DFT results

Task: estimate the HSE06 result for a near-interfacial N-DB (backed by 2 Si, H added) in the Si₃N₄/Si(001) stack (4.1 Å into the amorphous Si3N4 from interface 2) (remark: one site in one model; a lower structure may be missing; not checked against measurements).
Answer: binding energy (positive if bound) relative to interstitial H 4.3 Å into the amorphous Si3N4 (Fermi level at the VBM of Si) 1.56 eV, binding energy (positive if bound) relative to interstitial H 4.3 Å into the amorphous Si3N4 (Fermi level at mid-gap of Si) 1.56 eV and binding energy (positive if bound) relative to interstitial H 4.3 Å into the amorphous Si3N4 (Fermi level at the CBM of Si) 1.39 eV